PBE predicts that CdMn3Te4 (P-3m1) (remark: not the ground state) has an energy of formation of -0.1 eV/atom. MS2 gives WGe2 (I4/mmm) an energy of formation of 0.0 eV/atom. PBE+U predicts that BiSbV2O8 (Imm2) has an energy of formation of -2.1 eV/atom. RPBE gives InGa3Al2N6 (Cm) (remark: doubtful: it includes the strain energy of another functional's geometry) an energy of formation of -0.6 eV/atom. MS2 gives BaAl2PbO6 (R32) (remark: doubtful: it includes the strain energy of another functional's geometry) an energy of formation of -2.4 eV/atom. PBE+U gives Ca3CoCrO6 (R-3c) an energy of formation of -2.6 eV/atom. PBEsol gives Pb2CGe (R3m) an energy of formation of 0.4 eV/atom. r²SCAN gives PdRuFe4 (Cmme) (remark: doubtful: it includes the strain energy of another functional's geometry) an energy of formation of 0.0 eV/atom.